First-principles data

crystal; symmetry; case; theory; remark; result
Ta-Nb-Mo compound Ta3NbMo2; P4/mmm; -; MACE-MPA-0 (machine-learned potential); -; compression modulus 233 GPa
Hf3SeS2; Cmcm; -; WC; doubtful: it includes the strain energy of another functional's geometry; enthalpy of mixing ΔH_mix from the P63/mmc end members HfSe and HfS 18.22 meV per atom
Nb-Fe-Co compound Nb2Fe3Co; R-3m; -; r²SCAN; doubtful; "VRH shear modulus G 90.50 GPa; Young's modulus (Voigt–Reuss–Hill average) 231.8 GPa; stiffness matrix element C11 288.2 GPa; stiffness matrix element C12 107.3 GPa; stiffness matrix element C13 118.5 GPa; stiffness matrix element C33 325.4 GPa"
cesium thallium titanium fluoride (CsTlTiF6); P312; -; PET-MAD-S 1.6 (machine-learned potential); without LO-TO splitting; highest Γ-point phonon frequency 573 cm-1
Ca3Au2; P-3m1; -; PBEsol; -; compression modulus 42 GPa
half-Heusler NbIrSn; -; biaxially strained by +1.6% in the (001) plane; PBEsol; -; "energy relative to the unstrained structure 8.008 meV per atom; ⟨σ_∥⟩ (tension positive) 4.359 GPa"
sodium vanadium chloride (NaVCl3); P6_3/mmc; -; mBEEF; not the ground state; net magnetic moment μ 0.60 μ_B/atom
Cs2HgClBr3; Immm; biaxially strained by -0.5% in the (100) plane; r²SCAN; -; low-frequency dielectric constant 10.2
barium cadmium sulfide (BaCdS2); R-3m; -; r²SCAN; -; min. optical phonon freq. at Γ (imag. as negative) 55.94 cm-1
yttrium zirconium lead antimonide (Y4Zr4Pb3Sb); I4mm; -; vdW-DF-C09; doubtful: it includes the strain energy of another functional's geometry; E_form -0.57 eV atom⁻¹
Ba-Ag-Ga compound BaAgGa3; I-4m2; -; HSE06; -; E_form -0.40 eV atom⁻¹
BaHBrCl; Pm; pressurized to 2 GPa; TM; -; computed minimum direct energy gap 5.085 eV
CdMg3SeTe3; Amm2; -; HSE06; -; volume per atom 32.2 Å3/atom
scandium(III) selenide; C2/m; -; PBEsol; -; compression modulus 57 GPa
In2AlN2As; P3m1; -; AM05; -; E_form -0.18 eV atom⁻¹
Fe-Ir compound FeIr3; P4/mmm; -; PET-OMat-S (machine-learned potential); -; volume per atom 13.9 Å3/atom
hafnium niobium carbide (HfNb2C2); Immm; -; r²SCAN; -; E_form -0.79 eV atom⁻¹
Ca2SiGeO6; Fm-3m; -; PBEsol; doubtful: the cell and its end members may not have kept one structure; enthalpy of mixing ΔH_mix from the Pm-3m end members CaSiO3 and CaGeO3 1.785 meV per atom
laitakarite (Bi4Se3); -; biaxially strained by +2% in the (0001) plane; HSE06+D3(BJ); -; computed energy gap 0.00 eV
CsCl-type LaZn; -; -; PBEsol; without LO-TO splitting; highest Γ-point phonon frequency 122 cm-1
YTlSSe; P-6m2; -; PBEsol; without LO-TO splitting; highest Γ-point phonon frequency 280 cm-1
TiSiC2; P63mc; -1.5% biaxial strain in the (10-10) plane; rMS-RPBEl; -; computed energy gap 1.17 eV
ruthenium copper phosphide (RuCuP); F-43m; -; r²SCAN; -; compression modulus 204 GPa
FeC2N2SeS; Cm; -; rVV10; not the ground state; min. optical phonon freq. at Γ (imag. as negative) 85.83 cm-1